Computed values

Crystal & Case & Theory & Remark & F 1s binding energy minus that of F bonded to B in gaseous BF₃ [eV] \\
\hline
bare, unpassivated (001) surface of the monoclinic polymorph of HfO₂ & F atom (bonded to B) of intact adsorbed BF3, at a coverage of 0.95/nm² & PBEsol ΔSCF on r2SCAN+rVV10 geometries & not checked against measurements; the surface is metastable, as it has a lower form; partly dissociated, with a bond stretched by over 18%; at best metastable, as a reacted form is lower; a bond of the surface opens & -2.75 \\